Simulation summary

Calculations on a surface W atom (bonded to H and 10 W, and to N of the adsorbate; 0.1 Å above the adsorbate-free surface's top heavy atom) beside the adsorbed product of the step N2H4 → NHNH2* + H* (N2H4 dissociates at a bond to H) on clean W(110) surface (at a coverage of 0.88/nm²) with r2SCAN ΔSCF on r2SCAN+rVV10 geometries (remark: its lab check passed, but had no case like this; the product may have lower forms) yield a core-level W 4f7/2 binding energy (from the Fermi level, calibrated to one measured line) of 31.35 eV, a core-level W 4f7/2 binding-energy shift (relative to the substrate's own line) of -0.04 eV, an initial-state part of the W 4f7/2 shift (relative to the substrate's own line) of 0.09 eV and a final-state (screening) part of the W 4f7/2 shift (relative to the substrate's own line) of -0.13 eV.